Relaxed structures from a DFT study of vanadium (V, which isn't a vacancy) on Al's site in Al8SbAs7 (F-43m)

They can include metastable forms and reference structures, such as a clean host or a free molecule. Learned potentials proposed many of the starting structures, and made any amorphous part.

A periodic cell (Al31As28Sb4V, charge +2), relaxed in r2SCAN with forces of up to 0.12 eV/Å left:
64
Lattice="0 11.485 0 -11.485 0 0 0 0 11.485" pbc="T T T"
As -2.889 2.865 0.006
As -8.62 8.597 0.006
Sb -11.379 0.109 0.078
Al -4.323 1.424 1.43
Al -1.472 4.343 1.387
Al -10.063 7.163 1.43
Al -7.142 10.014 1.387
Al -7.227 4.259 1.523
Al -4.246 7.24 1.483
Al -1.493 9.993 1.532
V -9.923 1.563 1.591
As -0.034 2.847 2.845
As -8.64 11.452 2.845
As -2.884 0.01 2.869
As -5.733 2.87 2.865
As -2.883 5.735 2.87
As -8.617 5.753 2.864
As -11.477 8.602 2.869
As -5.751 8.603 2.87
Al -1.511 7.238 4.246
Al -4.248 9.975 4.245
Al -7.231 1.524 4.25
Al -9.962 4.254 4.25
Al -4.322 4.314 4.315
Al -7.173 7.164 4.315
Al -1.476 1.395 4.351
Al -10.092 10.01 4.352
As -8.621 2.865 5.748
As -2.886 2.871 5.74
As -5.745 5.742 5.743
Sb -0.021 5.731 5.727
As -8.615 8.6 5.74
As -2.876 8.611 5.749
Sb -5.754 11.465 5.727
As -0.008 11.478 5.751
Al -10.06 1.426 7.163
Al -4.258 1.488 7.235
Al -7.175 4.31 7.164
Al -1.511 4.251 7.233
Al -9.998 7.228 7.235
Al -4.315 7.171 7.17
Al -7.236 9.976 7.233
Al -1.441 10.045 7.174
As -8.615 0.011 8.598
As -11.476 2.871 8.597
As -5.758 2.869 8.608
As -8.616 5.728 8.608
As -2.872 5.755 8.611
As -5.732 8.614 8.611
As -0.01 8.629 8.627
As -2.857 11.476 8.626
Al -7.144 1.391 10.024
Al -1.504 1.541 9.974
Al -10.096 4.343 10.024
Al -4.252 4.25 9.965
Al -7.235 7.234 9.965
Al -1.438 7.18 10.047
Al -9.945 9.983 9.974
Al -4.306 10.048 10.047
As -8.669 2.817 11.481
Sb -5.751 5.734 11.466
As -0.009 5.752 11.479
As -2.849 8.637 11.475
As -5.734 11.477 11.479

A periodic cell (Al31As28Sb4V, atomic moments summing to 1.8 μB), relaxed in r2SCAN with forces of up to 0.14 eV/Å left:
64
Lattice="0 11.485 0 -11.485 0 0 0 0 11.485" pbc="T T T"
Sb -11.456 0.029 0.006
Al -4.322 1.425 1.426
Al -1.455 4.319 1.423
Al -10.061 7.165 1.426
Al -7.167 10.031 1.423
Al -7.236 4.25 1.474
Al -4.246 7.24 1.487
Al -1.484 10.002 1.491
V -9.965 1.521 1.559
As -2.879 0.004 2.867
As -5.744 2.87 2.861
As -0.047 2.893 2.894
As -8.617 5.742 2.861
As -2.883 5.742 2.873
As -11.482 8.607 2.867
As -5.745 8.604 2.874
As -8.593 11.439 2.894
Al -1.498 7.235 4.247
Al -4.251 9.988 4.247
Al -1.458 1.429 4.325
Al -7.23 1.49 4.253
Al -9.996 4.256 4.254
Al -4.324 4.306 4.307
Al -7.18 7.162 4.307
Al -10.058 10.028 4.325
As -8.619 2.866 5.742
As -2.886 2.875 5.742
As -5.748 5.738 5.741
Sb -0.008 5.749 5.746
As -8.611 8.6 5.741
As -2.875 8.611 5.746
Sb -5.737 11.479 5.747
As -0.007 11.479 5.738
Al -10.061 1.425 7.167
Al -4.251 1.493 7.242
Al -7.181 4.306 7.169
Al -1.501 4.252 7.23
Al -9.993 7.235 7.241
Al -4.316 7.17 7.17
Al -7.235 9.985 7.23
Al -1.436 10.05 7.173
As -8.611 0.003 8.599
As -5.749 2.872 8.607
As 0.001 2.875 8.6
As -8.614 5.737 8.607
As -2.874 5.75 8.61
As -5.737 8.612 8.61
As -0.008 8.618 8.618
As -2.868 11.478 8.618
Al -7.175 1.43 10.039
Al -1.493 1.506 9.99
Al -10.056 4.311 10.039
Al -4.257 4.251 9.984
Al -7.234 7.229 9.985
Al -9.98 9.994 9.989
Al -1.436 7.174 10.053
Al -4.312 10.05 10.053
As -8.613 2.873 11.454
As -2.884 2.871 11.484
Sb -5.736 5.749 11.48
As -0.007 5.736 11.476
As -8.615 8.602 11.484
As -2.862 8.623 11.479
As -5.749 11.479 11.476

A periodic cell (Al31As28Sb4V, charge -2, atomic moments summing to 2.7 μB), relaxed in r2SCAN with forces of up to 0.17 eV/Å left:
64
Lattice="0 11.485 0 -11.485 0 0 0 0 11.485" pbc="T T T"
Sb -11.358 0.129 0.1
Sb -5.776 5.711 0.051
Al -4.311 1.423 1.429
Al -10.063 7.175 1.429
Al -7.336 4.151 1.508
Al -1.454 4.287 1.457
Al -4.247 7.24 1.48
Al -7.199 10.032 1.457
Al -1.44 10.046 1.452
V -9.759 1.727 1.619
As -5.738 2.849 2.865
As -0.091 2.863 2.915
As -8.637 5.748 2.866
As -2.887 5.746 2.872
As -5.74 8.599 2.872
As -0.012 8.611 2.864
As -8.622 11.395 2.915
As -2.875 11.474 2.864
Al -7.294 1.481 4.202
Al -10.006 4.192 4.202
Al -1.497 7.229 4.248
Al -4.257 9.989 4.248
Al -1.471 1.44 4.321
Al -4.322 4.289 4.295
Al -7.197 7.164 4.295
Al -10.046 10.015 4.321
Sb -5.745 0.015 5.738
As -8.62 2.867 5.748
As -2.897 2.875 5.747
Sb -11.472 5.74 5.739
As -5.755 5.731 5.73
As -8.611 8.589 5.747
As -2.878 8.608 5.748
As -0.016 11.47 5.734
Al -10.062 1.424 7.166
Al -4.237 1.49 7.244
Al -7.191 4.295 7.174
Al -1.509 4.254 7.223
Al -9.996 7.249 7.244
Al -4.322 7.164 7.171
Al -7.232 9.977 7.223
Al -1.441 10.046 7.184
As -5.724 2.875 8.589
As -0.018 2.868 8.59
As -2.882 5.75 8.617
As -8.611 5.762 8.588
As -5.737 8.604 8.617
As -0.012 8.624 8.631
As -8.618 11.468 8.59
As -2.862 11.475 8.632
Al -7.167 1.43 9.988
Al -1.451 1.46 10.027
Al -10.056 4.32 9.988
Al -4.268 4.253 10.004
Al -7.233 7.218 10.004
Al -10.026 10.035 10.027
Al -1.439 7.17 10.061
Al -4.316 10.047 10.062
As -8.544 2.942 11.273
As -2.879 2.863 11.473
As -0.007 5.72 11.479
As -8.624 8.607 11.473
As -2.856 8.63 11.481
As -5.767 11.479 11.479

A periodic cell (Al31As28Sb4V, charge -1, atomic moments summing to 2.4 μB), relaxed in r2SCAN with forces of up to 0.17 eV/Å left:
64
Lattice="0 11.485 0 -11.485 0 0 0 0 11.485" pbc="T T T"
As -2.878 2.864 -0.001
As -8.622 8.608 -0.001
Sb -11.422 0.063 0.059
Al -4.323 1.421 1.427
Al -10.065 7.163 1.427
V -9.853 1.634 1.516
Al -7.227 4.259 1.456
Al -1.44 4.291 1.455
Al -4.24 7.246 1.492
Al -7.195 10.046 1.455
Al -1.463 10.023 1.472
As -0.061 2.844 2.901
As -5.763 2.857 2.863
As -8.629 5.723 2.863
As -2.887 5.737 2.875
As -5.75 8.599 2.874
As -0.003 8.608 2.869
As -8.643 11.426 2.901
As -2.878 11.483 2.869
Al -7.259 1.451 4.244
Al -10.035 4.227 4.245
Al -1.501 7.231 4.245
Al -4.255 9.985 4.245
Al -1.458 1.435 4.328
Al -4.333 4.296 4.304
Al -7.19 7.153 4.304
Al -10.051 10.027 4.328
As -8.625 2.86 5.74
As -2.894 2.875 5.747
As -5.751 5.735 5.739
Sb -0.008 5.751 5.747
As -8.611 8.592 5.746
As -2.878 8.608 5.75
Sb -5.736 11.477 5.747
As -0.016 11.47 5.742
Al -10.067 1.419 7.169
Al -4.245 1.491 7.237
Al -1.502 4.248 7.229
Al -7.186 4.3 7.165
Al -9.995 7.242 7.238
Al -4.319 7.167 7.174
Al -7.239 9.983 7.23
Al -1.438 10.048 7.184
As -5.733 2.873 8.591
As -0.007 2.869 8.605
As -2.873 5.749 8.615
As -8.613 5.753 8.591
As -5.737 8.613 8.615
As -0.009 8.614 8.622
As -8.617 11.479 8.604
As -2.872 11.478 8.623
Al -7.16 1.434 10.015
Al -1.47 1.469 10.016
Al -4.253 4.244 9.99
Al -10.052 4.326 10.015
Al -7.242 7.234 9.99
Al -10.017 10.016 10.015
Al -1.435 7.172 10.063
Al -4.314 10.051 10.063
As -8.531 2.955 11.338
As -0.01 5.724 11.482
Sb -5.723 5.763 11.477
As -2.86 8.626 11.484
As -5.762 11.476 11.482

A periodic cell (Al31As28Sb4V, charge +1, atomic moments summing to 1.1 μB), relaxed in r2SCAN with forces of up to 0.19 eV/Å left:
64
Lattice="0 11.485 0 -11.485 0 0 0 0 11.485" pbc="T T T"
Sb -11.407 0.047 0.043
Al -4.327 1.421 1.424
Al -1.469 4.324 1.399
Al -10.067 7.156 1.422
Al -7.148 10.011 1.387
Al -7.246 4.244 1.5
Al -4.253 7.234 1.478
Al -1.496 10.005 1.505
V -9.917 1.526 1.592
As -2.888 0.008 2.868
As -5.748 2.862 2.859
As -0.019 2.889 2.86
As -8.628 5.738 2.863
As -2.887 5.737 2.865
As -5.755 8.596 2.869
As -0.004 8.601 2.853
As -8.627 11.398 2.876
Al -7.252 1.505 4.241
Al -1.509 7.236 4.241
Al -4.255 9.976 4.238
Al -1.458 1.419 4.316
Al -9.993 4.261 4.264
Al -4.327 4.306 4.301
Al -7.184 7.154 4.304
Al -10.097 10 4.347
As -8.625 2.864 5.746
As -2.888 2.866 5.726
As -5.75 5.734 5.734
Sb -0.018 5.752 5.743
As -8.617 8.591 5.735
As -2.882 8.608 5.742
Sb -5.756 11.47 5.724
As -0.021 11.479 5.741
Al -10.067 1.421 7.162
Al -4.256 1.489 7.232
Al -7.182 4.307 7.165
Al -1.518 4.251 7.219
Al -10.001 7.234 7.238
Al -4.32 7.165 7.165
Al -7.238 9.972 7.223
Al -1.442 10.041 7.171
As -8.608 0.002 8.586
As -5.761 2.865 8.604
As -0.013 2.869 8.583
As -8.62 5.735 8.601
As -2.883 5.745 8.608
As -5.739 8.605 8.607
As -0.014 8.619 8.621
As -2.865 11.474 8.622
Al -7.171 1.411 10.029
Al -1.496 1.516 9.988
Al -4.261 4.243 9.976
Al -10.091 4.324 10.008
Al -7.241 7.228 9.977
Al -1.443 7.17 10.044
Al -9.971 9.993 9.973
Al -4.312 10.04 10.045
As -8.673 2.852 11.456
As -2.893 2.861 11.481
Sb -5.755 5.732 11.472
As -0.012 5.736 11.47
As -8.63 8.599 11.48
As -2.858 8.623 11.472
As -5.743 11.48 11.466

A periodic cell (Al31As28Sb4V, charge +2), relaxed in r2SCAN:
64
Lattice="0 11.485 0 -11.485 0 0 0 0 11.485" pbc="T T T"
Sb -11.477 0.008 0.001
Al -4.303 1.432 1.426
Al -1.417 4.308 1.42
Al -10.052 7.181 1.426
Al -7.176 10.067 1.42
Al -9.984 1.5 1.492
Al -7.236 4.248 1.484
Al -4.245 7.238 1.478
Al -1.481 10.003 1.487
As -2.872 5.738 2.845
As -5.745 8.612 2.845
As -5.737 2.877 2.868
As -0.003 2.873 2.866
As -8.606 5.748 2.868
As -0.002 8.625 2.875
As -8.611 11.481 2.866
As -2.858 11.482 2.874
Al -7.236 1.493 4.232
Al -9.99 4.248 4.231
Al -1.479 7.201 4.212
Al -4.284 10.006 4.21
Al -1.419 1.429 4.303
Al -4.266 4.291 4.282
Al -7.192 7.218 4.282
Al -10.055 10.065 4.303
Sb -5.736 0.004 5.741
As -8.609 2.875 5.739
As -2.871 2.859 5.73
Sb -11.479 5.748 5.741
As -8.625 8.612 5.73
As -0.009 11.474 5.739
As -5.714 5.77 5.751
As -2.946 8.539 5.838
Al -10.055 1.429 7.169
Al -4.246 1.495 7.233
Al -1.476 4.225 7.194
Al -7.195 4.289 7.206
V -4.335 7.148 7.182
Al -9.989 7.238 7.233
Al -7.258 10.006 7.195
Al -1.407 10.077 7.227
As -8.604 0.005 8.614
As -2.866 0.014 8.614
As -11.478 2.879 8.614
As -5.744 2.862 8.606
As -8.623 5.739 8.606
As -2.888 5.792 8.573
As -11.469 8.618 8.614
As -5.691 8.596 8.574
Al -1.478 1.5 9.995
Al -4.274 4.231 9.998
Al -7.253 7.21 9.998
Al -9.984 10.007 9.996
Al -7.175 1.435 10.056
Al -10.049 4.308 10.057
Al -1.404 7.22 10.07
Al -4.264 10.08 10.071
As -5.741 0.001 11.475
As -8.61 2.873 11.477
As -2.861 2.879 11.479
As -11.483 5.744 11.474
Sb -5.738 5.747 11.483
As -8.605 8.622 11.479
As -2.864 8.62 11.483

A periodic cell (Al31As28Sb4V, atomic moments summing to 1.8 μB), relaxed in r2SCAN:
64
Lattice="0 11.485 0 -11.485 0 0 0 0 11.485" pbc="T T T"
Sb -11.483 0.002 0
As -5.742 0.007 -0.001
As -2.865 2.867 0.004
As -11.478 5.741 -0.001
Sb -5.74 5.744 0
As -8.617 8.62 0.004
Al -4.304 1.43 1.431
Al -1.429 4.311 1.427
Al -10.054 7.179 1.43
Al -7.173 10.056 1.427
Al -9.988 1.495 1.486
Al -7.233 4.251 1.485
Al -4.245 7.239 1.486
Al -1.489 9.994 1.489
As -2.864 0.006 2.865
As -5.737 2.871 2.861
As 0.001 2.873 2.864
As -8.613 5.747 2.861
As -2.865 5.742 2.861
As -11.477 8.618 2.865
As -5.743 8.619 2.861
As -8.612 11.483 2.864
Al -7.234 1.494 4.243
Al -9.989 4.25 4.243
Al -1.488 7.239 4.242
Al -4.245 9.996 4.241
Al -1.427 1.431 4.303
Al -4.302 4.307 4.297
Al -7.177 7.181 4.297
Al -10.054 10.057 4.304
As -11.482 0.003 5.735
Sb -5.741 0.005 5.733
As -8.614 2.869 5.739
As -2.866 2.869 5.729
Sb -11.479 5.744 5.733
As -5.751 5.732 5.721
As -8.615 8.617 5.728
As -2.87 8.615 5.741
Al -10.053 1.431 7.165
Al -4.247 1.493 7.229
Al -1.479 4.241 7.223
Al -7.179 4.305 7.167
Al -9.991 7.237 7.229
V -4.32 7.164 7.193
Al -7.243 10.003 7.222
Al -1.427 10.056 7.166
As -8.615 0.012 8.611
As -2.864 0.002 8.608
As -11.471 2.869 8.611
As -5.742 2.872 8.607
As -8.612 5.742 8.607
As -2.849 5.73 8.623
As -11.481 8.621 8.608
As -5.754 8.634 8.623
Al -7.17 1.436 10.048
Al -1.486 1.492 9.99
Al -4.247 4.241 9.999
Al -10.048 4.314 10.048
Al -7.244 7.237 9.999
Al -9.991 9.998 9.99
Al -1.418 7.181 10.055
Al -4.303 10.065 10.055
As -8.61 2.874 11.473
As -2.865 8.618 11.474

A periodic cell (Al31As28Sb4V, charge -2, atomic moments summing to 2.7 μB), relaxed in r2SCAN:
64
Lattice="0 11.485 0 -11.485 0 0 0 0 11.485" pbc="T T T"
As -5.74 0.014 0.002
As -2.862 2.854 0.014
As -11.469 5.744 0.002
As -8.629 8.621 0.013
Al -4.303 1.441 1.435
Al -1.434 4.304 1.428
Al -10.043 7.181 1.435
Al -7.18 10.05 1.429
Al -9.989 1.495 1.492
Al -7.242 4.242 1.498
Al -4.245 7.239 1.487
Al -1.5 9.984 1.498
As -2.863 0.031 2.851
As -5.737 2.868 2.868
As -0.001 2.873 2.867
As -8.616 5.747 2.867
As -2.866 5.734 2.858
As -11.453 8.62 2.851
As -5.749 8.618 2.858
As -8.611 11.482 2.867
Al -7.239 1.495 4.248
Al -9.989 4.245 4.248
Al -1.486 7.263 4.209
Al -4.221 9.997 4.209
Al -1.436 1.439 4.31
Al -4.334 4.327 4.315
Al -7.157 7.151 4.315
Al -10.045 10.047 4.31
As -2.802 8.682 5.649
As -11.475 0.009 5.74
As -8.616 2.868 5.743
As -2.871 2.879 5.728
As -5.736 5.748 5.743
Sb -0.012 5.741 5.736
As -8.605 8.613 5.728
Sb -5.743 11.471 5.736
Al -7.16 4.324 7.147
Al -10.047 1.437 7.167
Al -4.246 1.496 7.231
Al -9.988 7.238 7.232
V -4.233 7.251 7.178
Al -1.445 10.039 7.152
Al -1.511 4.249 7.267
Al -7.235 9.973 7.267
As -8.619 0.016 8.611
As -11.467 2.865 8.611
As -5.747 2.877 8.604
As -8.607 5.737 8.604
As -0.01 8.611 8.606
As -2.873 11.473 8.606
As -2.87 5.712 8.658
As -5.771 8.614 8.658
Al -7.175 1.44 10.041
Al -1.502 1.492 9.978
Al -4.228 4.229 9.998
Al -10.044 4.309 10.041
Al -1.449 7.152 10.039
Al -7.255 7.256 9.997
Al -9.992 9.982 9.977
Al -4.331 10.034 10.039
As -8.614 2.87 11.471
Sb -5.75 5.735 11.481
As -2.866 8.617 11.473
Sb -0.001 11.483 11.478

A periodic cell (Al31As28Sb4V, charge -1, atomic moments summing to 2.4 μB), relaxed in r2SCAN:
64
Lattice="0 11.485 0 -11.485 0 0 0 0 11.485" pbc="T T T"
As -5.745 0.005 0.004
As -2.867 2.862 0.012
As -11.479 5.739 0.004
As -8.622 8.617 0.012
Al -4.309 1.435 1.425
Al -1.437 4.312 1.433
Al -10.048 7.175 1.425
Al -7.171 10.046 1.433
Al -9.991 1.493 1.488
Al -7.231 4.252 1.489
Al -4.249 7.235 1.486
Al -1.493 9.991 1.485
As -2.862 0.026 2.847
As -11.458 8.622 2.847
As -5.738 2.867 2.863
As -0.002 2.873 2.866
As -8.617 5.745 2.863
As -2.872 5.741 2.875
As -5.743 8.612 2.875
As -8.611 11.481 2.866
Al -7.234 1.491 4.25
Al -1.468 7.254 4.224
Al -4.23 10.016 4.224
Al -1.432 1.436 4.309
Al -9.993 4.25 4.25
Al -4.336 4.318 4.321
Al -7.166 7.148 4.321
Al -10.048 10.052 4.309
As -11.464 0.02 5.732
As -8.622 2.861 5.74
As -2.869 2.875 5.734
Sb -0.004 5.742 5.74
As -8.609 8.615 5.734
As -2.782 8.702 5.659
Sb -5.743 11.48 5.74
As -5.766 5.718 5.755
V -4.254 7.229 7.117
Al -10.049 1.435 7.168
Al -4.25 1.493 7.231
Al -7.179 4.305 7.158
Al -9.991 7.234 7.232
Al -1.409 10.075 7.152
Al -1.5 4.254 7.255
Al -7.23 9.983 7.256
As -8.618 0.012 8.612
As -11.472 2.866 8.612
As -5.748 2.871 8.612
As -8.613 5.736 8.612
As -2.881 5.721 8.631
As -5.762 8.602 8.631
As -0.008 8.614 8.61
As -2.87 11.476 8.61
Al -7.171 1.431 10.05
Al -1.496 1.492 9.988
Al -4.235 4.24 9.995
Al -10.053 4.312 10.05
Al -1.441 7.146 10.042
Al -7.244 7.249 9.995
Al -9.992 9.988 9.988
Al -4.337 10.043 10.042
Sb -11.484 0 11.48
As -8.611 2.872 11.477
Sb -5.744 5.74 11.478
As -2.869 8.615 11.47

A periodic cell (Al31As28Sb4V, charge +1, atomic moments summing to 1.3 μB), relaxed in r2SCAN with forces of up to 0.12 eV/Å left:
64
Lattice="0 11.485 0 -11.485 0 0 0 0 11.485" pbc="T T T"
Al -4.3 1.436 1.418
Al -1.418 4.319 1.412
Al -10.047 7.183 1.417
Al -7.164 10.066 1.412
Al -9.979 1.504 1.477
Al -7.229 4.254 1.478
Al -4.24 7.242 1.464
Al -1.484 9.998 1.47
As -2.867 5.743 2.846
As -5.739 8.616 2.846
As -2.847 0.011 2.856
As -5.726 2.881 2.857
As -0.001 2.875 2.854
As -8.601 5.757 2.857
As -11.472 8.634 2.857
As -8.609 11.481 2.854
Al -7.232 1.5 4.21
Al -9.983 4.251 4.21
Al -1.488 7.243 4.197
Al -4.241 9.996 4.196
Al -1.419 1.435 4.3
Al -4.288 4.313 4.294
Al -7.17 7.194 4.294
Al -10.048 10.063 4.301
As -11.482 0.001 5.727
Sb -5.73 0.003 5.742
As -8.617 2.865 5.736
As -2.859 2.876 5.721
As -5.747 5.735 5.739
Sb -11.48 5.753 5.741
As -8.607 8.624 5.72
As -2.881 8.604 5.793
Al -10.058 1.425 7.163
Al -4.23 1.505 7.226
Al -1.477 4.231 7.221
Al -7.186 4.297 7.169
V -4.323 7.16 7.18
Al -9.978 7.252 7.226
Al -7.252 10.006 7.221
Al -1.407 10.075 7.188
As -8.606 0.023 8.606
As -2.858 0.013 8.611
As -11.46 2.876 8.606
As -5.741 2.872 8.599
As -8.611 5.741 8.6
As -2.847 5.751 8.595
As -11.469 8.625 8.611
As -5.731 8.636 8.595
Al -7.166 1.441 10.045
Al -1.476 1.506 9.981
Al -4.244 4.242 9.979
Al -10.042 4.317 10.046
Al -7.24 7.238 9.979
Al -9.976 10.007 9.981
Al -1.41 7.193 10.051
Al -4.29 10.073 10.051
Sb -11.474 0.009 11.479
As -5.735 0.012 11.472
As -8.602 2.881 11.468
As -2.857 2.877 11.48
As -11.472 5.748 11.472
Sb -5.738 5.745 11.472
As -8.604 8.626 11.48
As -2.86 8.623 11.461

A periodic cell (Al63As56Sb8V, charge +2), relaxed in r2SCAN:
128
Lattice="-11.485 0 11.485 0 11.485 11.485 -11.485 11.485 0" pbc="T T T"
As -2.881 2.872 0.016
Sb -5.743 5.74 0.006
As -8.613 8.603 0.012
As -0.02 2.839 2.836
As -8.64 11.464 2.843
As -2.88 0.016 2.871
As -5.741 2.876 2.875
As -8.609 5.744 2.874
As -2.876 5.746 2.882
As -11.47 8.603 2.87
As -5.741 8.612 2.881
Al -4.318 4.31 4.311
Al -7.174 7.168 4.309
Al -10.09 10.019 4.354
Al -12.951 12.885 4.352
Sb -5.742 0.008 5.74
As -8.608 2.876 5.742
As -2.875 2.882 5.744
Sb -11.476 5.742 5.74
As -5.739 5.747 5.743
Sb -0.014 5.738 5.739
As -8.602 8.612 5.743
Sb -5.746 11.471 5.738
As -14.356 8.617 5.751
As -2.867 8.618 5.757
As -11.485 11.489 5.757
As -8.621 14.354 5.761
Al -7.172 4.311 7.165
Al -10.001 7.243 7.241
Al -4.308 7.176 7.176
Al -12.922 10.05 7.184
Al -10.055 12.915 7.197
Al -15.73 12.97 7.241
Al -7.24 9.993 7.254
Al -12.978 15.729 7.253
As -8.613 0.015 8.603
As -11.467 2.87 8.601
As -5.741 2.883 8.611
As -8.6 5.745 8.61
As -14.356 5.754 8.613
As -2.864 5.758 8.618
As -17.218 8.616 8.612
As -11.49 8.62 8.615
As -5.725 8.62 8.617
As -0.007 8.636 8.636
As -14.352 11.482 8.616
As -8.613 11.492 8.623
As -2.848 11.475 8.634
As -11.478 14.358 8.623
As -5.746 14.355 8.612
As -8.614 17.224 8.611
Al -10.088 4.356 10.018
Al -12.921 7.187 10.046
Al -7.238 7.255 9.992
Al -15.785 10.05 10.045
Al -9.994 9.996 9.994
Al -18.617 12.883 10.018
Al -12.974 12.976 9.994
Al -15.715 15.73 9.991
Al -4.315 10.065 10.066
Al -7.177 12.924 10.056
Al -10.046 15.794 10.056
Al -12.904 18.653 10.064
As -8.646 2.84 11.462
Sb -5.745 5.737 11.469
As -11.484 5.761 11.485
As -14.353 8.619 11.476
As -8.612 8.624 11.49
As -2.846 8.636 11.476
As -17.211 11.488 11.484
Sb -11.479 11.492 11.488
As -5.75 11.49 11.488
As -14.346 14.358 11.49
As -8.613 14.357 11.48
As -11.48 17.219 11.488
Sb -22.851 11.613 11.601
Al -12.951 4.356 12.882
Al -10.055 7.2 12.914
Al -18.615 10.02 12.878
Al -7.176 10.059 12.921
Al -15.77 12.915 12.913
Al -4.334 12.921 12.921
Al -12.912 15.794 12.921
Al -10.048 18.635 12.918
Al -15.729 7.244 12.966
Al -12.973 9.996 12.972
Al -9.988 12.983 12.98
Al -18.712 15.744 13.015
Al -7.241 15.729 12.978
Al -15.728 18.728 12.987
Al -12.982 21.475 13.024
V -21.378 13.07 13.074
As -17.206 14.354 14.348
As -8.617 5.762 14.351
As -11.479 8.625 14.357
As -5.746 8.615 14.353
As -14.345 11.491 14.355
As -8.613 11.484 14.354
As -11.487 14.358 14.355
As -14.356 17.224 14.353
Al -12.976 7.254 15.729
Al -15.715 9.993 15.728
Al -18.708 13.023 15.745
Al -7.239 12.979 15.729
Al -21.44 15.744 15.741
Al -9.989 15.729 15.727
Al -12.993 18.717 15.742
Al -15.74 21.466 15.741
Al -10.046 10.059 15.791
Al -12.911 12.923 15.791
Al -15.79 15.803 15.802
Al -18.652 18.666 15.801
As -8.614 8.616 17.222
As -11.48 11.489 17.218
As -14.354 14.355 17.222
As -17.227 17.23 17.226
Al -10.047 12.92 18.633
Al -12.904 10.063 18.651
Al -15.727 12.989 18.725
Al -12.991 15.743 18.717
Al -18.651 15.803 18.662
Al -21.466 18.728 18.724
Al -15.796 18.66 18.656
Al -18.711 21.466 18.713
Al -12.984 13.028 21.47
Al -15.737 15.742 21.462
Al -18.71 18.715 21.46
Al -21.43 21.474 21.472

A periodic cell (Al63As56Sb8V, atomic moments summing to 1.8 μB), relaxed in r2SCAN:
128
Lattice="-11.485 0 11.485 0 11.485 11.485 -11.485 11.485 0" pbc="T T T"
As -2.874 2.872 0.006
As -8.612 8.608 0.004
As -2.876 0.006 2.873
As -5.737 2.873 2.873
As -0.039 2.884 2.882
As -8.612 5.747 2.872
As -2.878 5.746 2.874
As -11.48 8.607 2.872
As -5.742 8.61 2.874
As -8.599 11.444 2.886
Al -4.311 4.312 4.313
Al -7.174 7.175 4.312
Al -10.057 10.04 4.32
Al -12.93 12.917 4.32
Sb -5.742 0.001 5.742
As -8.612 2.873 5.749
As -2.876 2.873 5.744
Sb -11.485 5.741 5.743
As -5.741 5.745 5.743
Sb 0.002 5.749 5.748
As -14.358 8.612 5.747
As -8.612 8.611 5.743
As -11.488 11.484 5.742
As -8.62 14.353 5.745
As -2.868 8.617 5.753
Al -7.172 4.313 7.173
Al -9.993 7.239 7.236
Al -4.309 7.175 7.176
Al -7.235 9.991 7.239
Al -12.918 10.053 7.173
Al -10.056 12.914 7.174
Al -15.733 12.978 7.237
Al -12.979 15.735 7.239
As -8.611 0.005 8.609
As -11.479 2.873 8.608
As -5.741 2.874 8.61
As -14.358 5.746 8.613
As -8.611 5.745 8.608
As -2.867 5.752 8.617
As -17.223 8.611 8.612
As -11.491 8.615 8.613
As -5.732 8.617 8.616
As 0 8.624 8.625
As -14.356 11.479 8.613
As -8.614 11.489 8.614
As -2.861 11.483 8.624
As -11.481 14.356 8.614
As -5.749 14.356 8.612
As -8.613 17.221 8.611
Al -10.054 4.322 10.039
Al -7.233 7.239 9.991
Al -9.991 9.989 9.99
Al -18.651 12.917 10.039
Al -12.979 12.978 9.99
Al -15.731 15.736 9.99
Al -12.918 7.175 10.051
Al -15.797 10.053 10.052
Al -4.306 10.057 10.059
Al -7.175 12.917 10.053
Al -10.053 15.795 10.052
Al -12.912 18.664 10.058
As -8.603 2.884 11.446
Sb -17.224 5.741 11.484
As -11.488 5.743 11.482
As -14.357 8.614 11.478
As -8.614 8.612 11.489
As -2.859 8.625 11.485
Sb -22.933 11.525 11.522
As -17.229 11.484 11.481
Sb -11.485 11.484 11.485
As -5.744 11.486 11.486
As -14.357 14.356 11.489
As -8.613 14.357 11.48
Sb -17.221 17.233 11.487
As -11.484 17.225 11.485
Al -12.931 4.322 12.916
Al -10.056 7.173 12.915
Al -18.65 10.04 12.913
Al -7.175 10.053 12.916
Al -15.796 12.914 12.914
Al -4.313 12.918 12.917
Al -12.917 15.795 12.916
Al -10.052 18.656 12.916
Al -15.733 7.239 12.977
Al -12.98 9.989 12.979
V -21.427 13.025 13.029
Al -9.99 12.98 12.978
Al -18.722 15.733 12.974
Al -7.236 15.734 12.979
Al -15.726 18.729 12.98
Al -12.966 21.488 12.987
As -8.617 5.746 14.353
As -11.481 8.613 14.357
As -5.749 8.613 14.356
As -14.356 11.489 14.356
As -8.613 11.481 14.356
As -17.224 14.353 14.351
As -11.489 14.357 14.356
As -14.358 17.22 14.356
Al -12.979 7.239 15.736
Al -15.73 9.99 15.735
Al -18.722 12.976 15.733
Al -7.236 12.98 15.734
Al -21.482 15.733 15.733
Al -9.989 15.733 15.733
Al -12.981 18.718 15.734
Al -15.735 21.474 15.733
Al -10.052 10.053 15.794
Al -12.916 12.917 15.794
Al -15.8 15.793 15.793
Al -18.661 18.656 15.793
As -8.613 8.612 17.22
Sb -17.221 11.487 17.233
As -11.484 11.485 17.225
As -14.357 14.356 17.22
As -17.229 17.225 17.226
Al -12.911 10.057 18.663
Al -10.052 12.917 18.657
Al -15.726 12.982 18.728
Al -12.982 15.732 18.72
Al -18.662 15.792 18.654
Al -21.474 18.729 18.728
Al -15.797 18.657 18.657
Al -18.721 21.473 18.719
Al -12.967 12.986 21.487
Al -15.734 15.731 21.473
Al -18.72 18.717 21.474
Al -21.468 21.488 21.488
